compound, system, method, remark, result
the reaction Ru(CH3CH)* → Ru* + CH3CH* on Ru(10-15), -, r2SCAN+rVV10//rev-vdW-DF2, this method puts whole depositions too far uphill, energy of reaction with all species adsorbed separately 0.17 eV
H-covered 2×2 GaP(001) surface, "reaction H(g) + H* → H2(g) (abstraction by a radical) at a surface P atom, 1 H/dimer, cell area 1.18 nm²", HSE06-D3(BJ)//r2SCAN+rVV10, not checked against measurements, reaction energy from separated reactants to separated products -1.06 eV
surface reaction CH2C(O)CHCHCH* + O* ⟶ CH2C(O)CHCCH* + OH* on the Mo(110) slab, -, optB88-vdW//rev-vdW-DF2, not checked against measurements, energy of reaction with all species adsorbed separately 0.70 eV
reaction Ni(tmeda)Cl* + Al(CH3)3Cl* → Ni(tmeda)(CH3)Cl* + Al(CH3)2Cl* on Al/Ni-terminated NiAl(110), tmeda: tetramethylethylenediamine, rev-vdW-DF2, this method puts whole depositions too far uphill; a bond is so stretched that an adsorbate may be little more than its pieces, energy of reaction with all species adsorbed separately 0.18 eV
the reaction Ir(CO)2* → Ir(CO)* + CO* on Ir(111), -, r2SCAN+rVV10//rev-vdW-DF2, this method puts whole depositions too far uphill, energy of reaction with all species adsorbed separately -0.11 eV
elementary step CH3CCHC(CH3)O* → CH3C(CH)O* + CH3C* on CoAl(110) with mixed Al/Co termination, -, optB88-vdW//rev-vdW-DF2, not checked against measurements, energy of reaction with all species adsorbed separately -0.56 eV
amorphous SiO2 surface bearing 4.1 OH groups per nm², "reaction O-[C4H12NSi]* + Hf(MeCp)2Me2 → O-Hf(MeCp)2Me* + [C4H12NSi]Me (Hf(MeCp)2Me2 = dimethylbis(methylcyclopentadienyl)hafnium) at a full inhibitor layer of bis(dimethylamino)dimethylsilane (bound by SiMe2(NMe2)2 + H* → SiC4H12N* + C2H7N; 2.1 per nm²), supercell area of 1.45 nm²", ωB97M-V//r2SCAN+rVV10, not checked against measurements; one patch of a glass that a learned potential made; the slab has a lower form, energy of the adsorbed products relative to the separated reactants -0.15 eV; reaction energy from the separated reactants to the separated products -0.33 eV
the reaction AlH3Br* + TaBr4* → TaHBr4* + AlH2Br* on Al-terminated Al3Ta(110), -, rev-vdW-DF2, this method puts whole depositions too far uphill, energy of reaction with all species adsorbed separately 0.12 eV